Compound  Space group  Theory  Result
Pd₈AgSi₂  #71  DFT-r2SCAN  resistivity × MFP, worst axis 16.8 ×10⁻¹⁶ Ω m²
TiNb₂Te₆  #12  r2SCAN+rVV10  resistivity × MFP, worst axis 89.7 ×10⁻¹⁶ Ω m²; spin polarization of the current -29 %
La2AgSi3  Imm2  DFT-r2SCAN  resistivity × MFP, worst axis 36.9 ×10⁻¹⁶ Ω m²
MnIr₃Al₄  #47  DFT-r2SCAN  resistivity × MFP, worst axis 26.9 ×10⁻¹⁶ Ω m²; spin polarization of the current -6 %
TbMgSn  I4/mmm  DFT-r2SCAN  resistivity × MFP, worst axis 53.1 ×10⁻¹⁶ Ω m²
Rh₄Pt₂In₂B  #139  DFT-r2SCAN  resistivity × MFP, worst axis 10.5 ×10⁻¹⁶ Ω m²
Sc₆MoAs₂  #189  DFT-r2SCAN  resistivity × MFP, worst axis 109 ×10⁻¹⁶ Ω m²
Ta₅VW₄  #123  DFT-r2SCAN  resistivity × MFP, worst axis 17.4 ×10⁻¹⁶ Ω m²
Ag₅Zn₄Ga  #123  DFT-r2SCAN  resistivity × MFP, worst axis 11.8 ×10⁻¹⁶ Ω m²
Ba2Sr3Ga5Sn  P-6m2  DFT-r2SCAN  resistivity × MFP, worst axis 97.4 ×10⁻¹⁶ Ω m²
CoRhSi  #129  DFT-r2SCAN  resistivity × MFP, worst axis 31.5 ×10⁻¹⁶ Ω m²
Y₂CoB₆  #55  DFT-r2SCAN  resistivity × MFP, worst axis 143 ×10⁻¹⁶ Ω m²
MgFe2Rh3  P4/mmm  DFT-r2SCAN  resistivity × MFP, worst axis 38.4 ×10⁻¹⁶ Ω m²; spin polarization of the current 70 %
Sc6MnCo5  Immm  DFT-r2SCAN  resistivity × MFP, worst axis 17.1 ×10⁻¹⁶ Ω m²; spin polarization of the current 61 %
Ni₂RhZn₃  #65  DFT-r2SCAN  resistivity × MFP, worst axis 19.5 ×10⁻¹⁶ Ω m²
Ti₆N₅  #12  DFT-r2SCAN  resistivity × MFP, worst axis 17.3 ×10⁻¹⁶ Ω m²
MgPd₆As  #123  DFT-r2SCAN  resistivity × MFP, worst axis 14.3 ×10⁻¹⁶ Ω m²
ErHCl  #166  r2SCAN+rVV10  resistivity × MFP, worst axis 431 ×10⁻¹⁶ Ω m²
Rh₂ZnSi  #123  DFT-r2SCAN  resistivity × MFP, worst axis 16.6 ×10⁻¹⁶ Ω m²
V2MnIr3  Cmmm  DFT-r2SCAN  resistivity × MFP, worst axis 17.1 ×10⁻¹⁶ Ω m²; spin polarization of the current -15 %
Y2Ir3Cu  R-3m  DFT-r2SCAN  resistivity × MFP, worst axis 12.9 ×10⁻¹⁶ Ω m²
SrCa₂Ag₉  #166  DFT-r2SCAN  resistivity × MFP, worst axis 20.0 ×10⁻¹⁶ Ω m²
BaFeIrAs₂  #119  DFT-r2SCAN  resistivity × MFP, worst axis 32.0 ×10⁻¹⁶ Ω m²
Zr3NbC4  Cmmm  DFT-r2SCAN  resistivity × MFP, worst axis 15.0 ×10⁻¹⁶ Ω m²